First-principles data

TiRuGe in P4/nmm, no. 129 by r2SCAN meta-GGA → incompressibility 146 GPa